With r²SCAN+rVV10+SOC, we obtain for Cd6Se5S (P31m) (remark: doubtful: it includes the strain energy of another functional's geometry) an energy of formation of -0.74 eV/atom. Calculations on the (10-10) facet of NiAs-type ScTe (thickness t = 7.0 Å) with DFT-PBE yield a density of states within about 0.2 eV of the Fermi level of 0.674 states/eV per atom. Calculations on In3AlO6 (Cm) with SevenNet-0 (machine-learned potential) yield a volume of 12.9 Å³/atom. Calculations on ordered Sn0.5Si0.5 (#119) with DFT-PBEsol yield a volume of 26.6 Å³/atom. With DFT-PBE, we obtain for NaSc3HgSbAs3 (#160) a volume of 29.0 Å³/atom. With DFT-PBEsol, we obtain for Mn incorporated on the Fe sublattice (next to 4 Co and 4 Ni) in Fe5Co4Ni (#65) (doped with 20% manganese) a lattice constant a of 3.958 Å, a lattice constant b of 19.88 Å, a lattice constant c of 2.819 Å, a mean distance from the doped site to its 8 nearest neighbours of 2.446 Å and a change in volume per atom of 1.100 %. Calculations on a neutral Mo vacancy in a sheet of MoTe4Br (36 atoms/cell) with revTPSS yield an electron affinity of 4.18 eV. With SevenNet-l3i5 (machine-learned potential), we obtain for ordered ZnSn0.5Ge0.5O3 (#146) a bulk modulus of 141 GPa. Calculations on AgCuAl3 (P3m1) with MACE-MPA-0 (machine-learned potential) yield a bulk modulus of 82 GPa. Calculations on Ta2NbVO10 (#6) with LDA+U yield a volume of 15.6 Å³/atom. Calculations on CSi3 (R3m) with DFT-PBE yield a lattice constant a of 3.412 Å, a lattice constant c of 17.73 Å, a density of 2.683 g/cm³, a mean distance to the nearest neighbour of 2.035 Å and a shortest distance between two atoms of 1.924 Å. Calculations on a (0001)-oriented slab of Sb (≈15 Å thick, Sb → Sn substitution at the outermost Sb sites) with DFT-HSE06 (remark: doubtful: this k-mesh is coarse for a metal) yield a work function of 4.71 eV.